Computed values

* CsRbTeI6 in F-43m, +4.5% [001] uniaxial strain: DFT (LDA) electron band mass 0.20 m₀
* zinc blende copper(I) bromide: PBE+U electron band mass 0.21 m₀; vs lab value: electron mass 0.28 m_e
* KHV2O6 in R3: PW91 (remark: doubtful) electron band mass 3.10 m₀
* SnSiO4 in F-43m: SCAN electron band mass 0.51 m₀